Calculated properties

* MoPt2-type VPt₂: DFT-r2SCAN phonon free energy F_ph(50 K) 28 meV/atom, phonon free energy F_ph(100 K) 24 meV/atom, phonon free energy F_ph(200 K) 5 meV/atom, phonon free energy F_ph(298 K) -26 meV/atom, phonon free energy F_ph(600 K) -165 meV/atom, phonon free energy F_ph(1000 K) -407 meV/atom